Computed values

* junction between Ge0.90625Si0.09375 and Mg0.875Hg0.125S, strained to GaAs (110): HSE06+SOC (remark: this method failed a lab check: barrier for electrons) conduction-band offset (second layer minus the first layer) 0.0429 eV
* junction between GaAs and Ga0.3125In0.6875P, strained to In0.375Ga0.625P (110): HSE06+SOC conduction-band offset (second layer minus the first layer) -0.0245 eV, valence-band offset (first layer minus the second layer) 0.348 eV, computed energy gap of the first layer 1.37 eV, computed energy gap of the second layer 1.69 eV
* In0.875Ga0.125As/In0.8125Al0.1875As on InP(001): HSE06+SOC conduction-band offset (second layer minus the first layer) 0.257 eV, valence-band offset (first layer minus the second layer) 0.125 eV, computed energy gap of the first layer 0.369 eV, computed energy gap of the second layer 0.751 eV
* Ge/Si0.625Ge0.375 on Ge(110): HSE06+SOC conduction-band offset (second layer minus the first layer) -0.224 eV, valence-band offset (first layer minus the second layer) 0.376 eV, computed energy gap of the first layer 0.716 eV, computed energy gap of the second layer 0.867 eV
* junction between In0.1875Ga0.8125As0.375Sb0.625 and Ga0.75Al0.25Sb, strained to GaSb (001): HSE06+SOC conduction-band offset (second layer minus the first layer) 0.605 eV, valence-band offset (first layer minus the second layer) 0.00218 eV, computed energy gap of the first layer 0.272 eV, computed energy gap of the second layer 0.880 eV
* junction between MgS and MgSe, strained to Zn0.6875Cd0.3125Se (001): HSE06+SOC conduction-band offset (second layer minus the first layer) -0.130 eV, valence-band offset (first layer minus the second layer) -0.687 eV, computed energy gap of the first layer 4.36 eV, computed energy gap of the second layer 3.54 eV
* junction between CdS0.5625Se0.375Te0.0625 and Hg0.125Cd0.0625Mg0.8125S0.75Te0.25, strained to Cd0.8125Mg0.1875S (001): HSE06+SOC conduction-band offset (second layer minus the first layer) 0.751 eV, valence-band offset (first layer minus the second layer) -0.0525 eV, computed energy gap of the first layer 1.56 eV, computed energy gap of the second layer 2.25 eV
* junction between Al0.4375In0.5625P and GaAs0.375P0.5625Sb0.0625, strained to Al0.0625Ga0.9375As (001): HSE06+SOC conduction-band offset (second layer minus the first layer) 0.0519 eV, valence-band offset (first layer minus the second layer) -0.591 eV, computed energy gap of the first layer 2.20 eV, computed energy gap of the second layer 1.66 eV
* junction between Hg0.625Zn0.375S0.6875Se0.3125 and Zn0.5625Hg0.4375Se, strained to InP (001): HSE06+SOC conduction-band offset (second layer minus the first layer) 0.210 eV, valence-band offset (first layer minus the second layer) -0.129 eV, computed energy gap of the first layer 0.905 eV, computed energy gap of the second layer 0.986 eV
* junction between Ga0.8125Al0.1875N and Ga0.5625Al0.4375N, strained to Ga0.8125Al0.1875N (10−10): HSE06+SOC conduction-band offset (second layer minus the first layer) 0.251 eV, computed energy gap of the first layer 3.62 eV, computed energy gap of the second layer 4.04 eV
* junction between Cd0.5625Zn0.4375Se and Zn0.4375Cd0.3125Mg0.25S0.375Se0.625, strained to InP (001): HSE06+SOC conduction-band offset (second layer minus the first layer) 0.343 eV, valence-band offset (first layer minus the second layer) 0.298 eV, computed energy gap of the first layer 1.68 eV, computed energy gap of the second layer 2.33 eV
* In0.25Ga0.75N/Al0.375Ga0.625N on ZnO(0001): HSE06+SOC conduction-band offset (second layer minus the first layer) 0.992 eV, computed energy gap of the first layer 2.29 eV, computed energy gap of the second layer 3.63 eV
* junction between Cd0.6875Zn0.3125Se and Cd0.875Mg0.125S0.625Se0.375, strained to InP (001): HSE06+SOC conduction-band offset (second layer minus the first layer) 0.0152 eV, valence-band offset (first layer minus the second layer) 0.388 eV, computed energy gap of the first layer 1.56 eV, computed energy gap of the second layer 1.96 eV
* In0.875Al0.125As/ZnTe on ZnTe(110): HSE06+SOC (remark: this method failed a lab check: barrier for electrons) conduction-band offset (second layer minus the first layer) 1.44 eV
* CdTe/Hg0.6875Zn0.0625Cd0.25Te on CdTe(001): HSE06+SOC conduction-band offset (second layer minus the first layer) -0.797 eV, valence-band offset (first layer minus the second layer) -0.341 eV, computed energy gap of the first layer 1.27 eV, computed energy gap of the second layer 0.129 eV
* junction between AlAs and Ga0.5625Al0.4375As, strained to AlP0.8125Sb0.1875 (001): HSE06+SOC conduction-band offset (second layer minus the first layer) 0.314 eV, valence-band offset (first layer minus the second layer) -0.341 eV, computed energy gap of the first layer 1.88 eV, computed energy gap of the second layer 1.86 eV